Compound	Space group	Theory	Shear modulus μ [GPa]	Elastic modulus (E) [GPa]	experimental value
Pb5SnTe6	P-3m1, no. 164	vdW-DF-cx	27.1	67.5	-
CsAgIn2Te4	C2/c, no. 15	r2SCAN+rVV10	8	21	-
Zn13Sb8As2	C2, no. 5	DFT-r2SCAN	31	77	-
Ba4As3	I-43d, no. 220	DFT (LDA)	17	44	-
GaAl3P4	P3m1	r2SCAN+rVV10	51	129	-
Y2SnTe4	R-3m, no. 166	r2SCAN+rVV10	17	42	-
CdV4O11	C2/m, no. 12	DFT-r2SCAN	24	59	-
CaWB4	Pbam, no. 55	DFT-r2SCAN	180	418	-
CuHg3GaTe5	C2221, no. 20	r2SCAN+rVV10	17	44	-
disodium trisulfide	C2/c, no. 15	r2SCAN+rVV10	7.6	20.1	-
Na3V5O12	Ia-3d, no. 230	r2SCAN+U	51	129	-
Sc4FeRu4Rh	P4/m, no. 83	DFT-r2SCAN	76	196	-
cubic pyrochlore Cd2Re2O7	-	DFT-r2SCAN	90	230	-
SiO2	R32	DFT-r2SCAN	29	75	SiO2 (amorphous, fused quartz): Young's modulus = 73.1 GPa; SiO2 (amorphous, vitreous): shear modulus = 31 GPa (298 K)
LiSr3CeMgCd4As7	R3m, no. 160	DFT-PBEsol	32	80	-
K2MgTe2	Cmc21, no. 36	r2SCAN+rVV10	11	27	-
Cs4K3GaAs2	C2/m, no. 12	DFT-r2SCAN	2	5	-
Ga2SbSe2	R-3m	r2SCAN+rVV10	16	40	-
Mn3Al5	I4/mmm, no. 139	DFT-r2SCAN	86	200	-
Sc2ZnAl	Fm-3m, no. 225	r2SCAN+rVV10	53	132	-
Zr4C3Cl2	P-3m1, no. 164	DFT-r2SCAN	35	87	-
LiYBi2	P4/nmm, no. 129	DFT-r2SCAN	26	66	-
Ta2VIr3Ge3	Imm2, no. 44	DFT-r2SCAN	82	217	-
AlGeS	R-3m	r2SCAN+D4	25	62	-
CaMnGe	Pnma, no. 62	DFT-r2SCAN	46	109	-
HgCd2Pt3Te6Cl6	P-31m, no. 162	r2SCAN+rVV10	15	38	-
TbScGeSiH2	Amm2	DFT-r2SCAN	55	138	-
hexagonal Y2O2S	P-3m1	DFT-r2SCAN	71	179	-
ZrO(SeO3)	Pnma	r2SCAN+D4	37	95	-
Ag3Hg2In	P2/c, no. 13	DFT-r2SCAN	19	52	-
Ba2NbVO6	I4/mmm	r2SCAN+U	100	249	-
CaNiCo2O6	P63/m, no. 176	DFT-r2SCAN	65	167	-